We ran PBE+D3(BJ) on ReMo<sub>3</sub>S<sub>8</sub> in P-6m2 and found that its energy of formation is -0.8 eV/atom.
We ran GGA-PBE on Cu<sub>3</sub>In<sub>3</sub>Sb<sub>2</sub> in Pmm2 (remark: doubtful: it includes the strain energy of another functional's geometry) and found that its energy of formation is 0.1 eV/atom.
When MgCdZnTe3 in P3m1 is calculated with PET-OMAD-S+D3(BJ) (machine-learned potential), the energy of formation is -0.4 eV/atom.
We ran GGA-PBEsol on α-thorium disilicide and found that its energy of formation is -0.7 eV/atom. As measured, it has a formation enthalpy of -42 kcal/mol (Cc (tetragonal, α), 298 K).
When SnInAu<sub>4</sub> in C2 is calculated with GGA-PBEsol, the energy of formation is -0.1 eV/atom.
We ran GGA-PBE on Cu2InAlO4 in C2/m and found that its energy of formation is -1.6 eV/atom.
We ran GGA-PBEsol on AlIn<sub>2</sub>P<sub>2</sub>As in P3m1 and found that its energy of formation is -0.3 eV/atom.
When LuCs<sub>3</sub>Br<sub>6</sub> in Fm-3m is calculated with PET-OMAD-S (machine-learned potential), the energy of formation is -1.8 eV/atom.
We ran GGA-PBEsol on Ni3Sn2Bi2 in Cm and found that its energy of formation is -0.1 eV/atom.
We ran MACE-MPA-0 (machine-learned potential) on MgSiO3 in R32 and found that its energy of formation is -2.7 eV/atom. When MgSiO3 (enstatite, Pbca) is measured, the formation enthalpy is -1550 kJ/mol (298 K).
We ran LDA on ReSTe in R3m (remark: doubtful: it includes the strain energy of another functional's geometry) and found that its energy of formation is -0.1 eV/atom.
We ran MACE-MPA-0 (machine-learned potential) on TiN in P63/mmc and found that its energy of formation is -1.5 eV/atom. Experimentally, TiN (rock-salt (B1), Fm-3m) has a formation enthalpy of -338 kJ/mol (293 K).
When AlIn<sub>2</sub>As<sub>3</sub> in Cm (ordered, space group Cm) is calculated with GGA-PBEsol (remark: doubtful: it includes the strain energy of another functional's geometry), the energy of formation is -0.3 eV/atom.
When KInOSe in Pmm2 is calculated with GGA-PBEsol, the energy of formation is -1.1 eV/atom.
We ran r²SCAN on RuCoPtSi6 in Imm2 (remark: doubtful: it includes the strain energy of another functional's geometry) and found that its energy of formation is -0.4 eV/atom.
When ordered InSb<sub>0.5</sub>As<sub>0.5</sub> in Cm (ordered, space group Cm) is calculated with MS2, the energy of formation is -0.1 eV/atom.
We ran GGA-PBEsol on MoLa<sub>2</sub>N<sub>2</sub>O<sub>2</sub> in P-6m2 and found that its energy of formation is -1.8 eV/atom.
When ordered Sc<sub>0.5</sub>Al<sub>0.5</sub>N in Fd-3m is calculated with LDA (remark: doubtful: it includes the strain energy of another functional's geometry), the energy of formation is -2.0 eV/atom.
We ran GGA-PBEsol on CuC<sub>6</sub> in P6/mmm and found that its energy of formation is 0.4 eV/atom.
When Nb<sub>5</sub>HfN<sub>6</sub> in C2/m is calculated with MACE-MPA-0 (machine-learned potential), the energy of formation is -1.1 eV/atom.
We ran LDA on Li₂K₂AsBr in R3m and found that its energy of formation is -0.9 eV/atom.
When TiYSi in P4/nmm is calculated with r²SCAN (remark: doubtful: it includes the strain energy of another functional's geometry), the energy of formation is -0.7 eV/atom.
When Pd<sub>6</sub>ZnBBi in P-6 is calculated with SevenNet-l3i5 (machine-learned potential), the energy of formation is -0.3 eV/atom.
When Sn<sub>2</sub>AlLiO<sub>6</sub> in Pmm2 is calculated with GGA-PBEsol (remark: doubtful: it includes the strain energy of another functional's geometry), the energy of formation is -1.8 eV/atom.
We ran r²SCAN on TiWZr<sub>2</sub>Si<sub>4</sub> in Pm and found that its energy of formation is -0.6 eV/atom.
We ran GGA-PBE on CuCoGe<sub>2</sub> in Pnnm and found that its energy of formation is 0.0 eV/atom.
When In<sub>2</sub>AuLiSe<sub>4</sub> in I-4 is calculated with GGA-PBE (remark: doubtful: it includes the strain energy of another functional's geometry), the energy of formation is -0.6 eV/atom.
We ran GGA-PBEsol on HfZrB2 in P4/mmm and found that its energy of formation is -0.4 eV/atom.
When MgZn5P in P4/mmm is calculated with GGA-PBEsol, the energy of formation is 0.0 eV/atom.
We ran PET-OMat-S (machine-learned potential) on ordered InP<sub>0.4</sub>As<sub>0.6</sub> in R3m and found that its energy of formation is -0.2 eV/atom.
We ran GGA-PBE on Be<sub>3</sub>CdS<sub>2</sub>Se<sub>2</sub> in P3m1 and found that its energy of formation is -0.8 eV/atom.
When Ga<sub>2</sub>MgSb<sub>2</sub> in R-3m is calculated with r²SCAN (remark: doubtful: it includes the strain energy of another functional's geometry), the energy of formation is -0.2 eV/atom.